| compound | space group | system | method | remark | result |
|---|---|---|---|---|---|
| trigonal NbMoN₂ | P3̄m1 | biaxially strained by +1% in the (112̄0) plane | DFT-PBE | - | theoretical band gap 0.00 eV |
| monoclinic ordered PbCdS₁.₇₅Se₀.₂₅ | Cm | uniaxial strain ε = +2.4% along [001] | DFT-PBEsol | - | longest distance from Pb to its first shell of neighbours 3.378 Å; mean transverse strain -0.578 % |
| hexagonal yttrium monotelluride | P6₃/mmc | - | DFT-PBEsol | - | density of states within about 0.2 eV of the Fermi level 0.731 states/eV per atom; mean Fermi velocity 3.959 10⁵ m/s |
| cubic CsRbMnH₆ | F4̄3m | - | DFT-PBEsol | - | theoretical band gap 2.34 eV |
| trigonal SnSi₅C₆ | P3m1 | biaxially strained by +0.75% in the (101̄0) plane | HSE06@PBE | - | theoretical band gap 1.69 eV |
| trigonal Ga₂AlP₂As | P3m1 | in the unit cell of In₂AlP₂As | DFT-r2SCAN | - | theoretical smallest direct gap 0.507 eV |
| TiBr2 | - | sheet, +1.2% uniaxial strain along a shortest lattice vector | r²SCAN+rVV10 | - | theoretical smallest direct gap 0.425 eV |
| cubic tricesium bismuthide | Fm3̄m | - | WC | doubtful: the gap is so narrow that the bands may be inverted | hole mass (harmonic mean over directions) 0.676 m_e |
| hexagonal Na₂LiNbO₄ | P6̄m2 | - | MACE-MPA-0 (machine-learned potential) | - | formation energy -1.97 eV per atom |
| hexagonal WSeTe | P6̄m2 | - | PBE+D3(BJ) | - | shear modulus (Hill average) 44.39 GPa; Young's modulus (Hill average) 104.6 GPa; elastic constant C11 173.9 GPa; elastic constant C12 29.83 GPa; elastic constant C13 14.70 GPa |
| orthorhombic HfZr₄CN₄ | Imm2 | - | PET-OMAD-S (machine-learned potential) | - | formation energy -1.79 eV per atom |
| ordered Ge₀.₅Sn₀.₅SSe | - | 2D form, in-plane εxx = εyy = +1.2% | PET-OMAD-S (machine-learned potential) | without LO-TO splitting | highest zone-center phonon frequency 332 cm⁻¹ |